{"formula": "α-cristobalite SiO2(101) with 4.9 Cl per nm²", "case": "etch step (*O)2SiCl2 + HCl(g) + H2O(g) → (*O)SiCl3 + *OH + H2O(g) (HCl breaking the Si-O back bond, with H2O as the proton's relay; once the site has reacted with 1 HCl), 1.63 nm² cell", "xc": "r2SCAN+rVV10", "remark": "not checked against measurements", "total adsorption energy of the two co-adsorbed reactants (negative for exothermic adsorption) [eV]": -0.66, "energy of the separated products relative to the separated reactants [eV]": 0.81, "ΔE_rxn (separated reactants → separated products, best site found) [eV]": -0.02, "ΔE_rxn from isolated reactants to adsorbed products (before desorption) [eV]": 0.21}
{"formula": "β-Si3N4(0001) surface with 6.0 NH2 and 6.0 NH groups per nm²", "case": "etch step (*N)2(*NH)SiF + HF(g) + HF(g) → (*N)2SiF2···*NH2 + HF(g) (HF adding across the Si-N back bond (to *NH), with a second HF as the proton's relay), A = 1.50 nm² per surface cell", "xc": "ωB97M-V//r2SCAN+rVV10", "remark": "not checked against measurements; a proton is already shared or passed in the adsorbed state", "total adsorption energy of both molecules before reaction, negative if bound [eV]": -1.46}
{"formula": "H-Ge(111) surface with each top Ge atom singly terminated", "case": "etch step (*Ge)SiBr3 + HF(g) + H2O(g) → *GeH + H2O(g) + SiBr3F(g) (HF breaking the last Si-Ge back bond, with H2O as the proton's relay), 1.25 nm² slab model", "xc": "HSE06-D3(BJ)//r2SCAN+rVV10 with a ωB97M-V cluster correction", "remark": "not checked against measurements", "total adsorption energy of the two co-adsorbed reactants (negative for exothermic adsorption) [eV]": -0.72, "energy of the separated products relative to the separated reactants [eV]": -0.54, "ΔE_rxn from isolated reactants to adsorbed products (before desorption) [eV]": -1.09, "energy change on desorption of both gaseous product molecules [eV]": 0.55}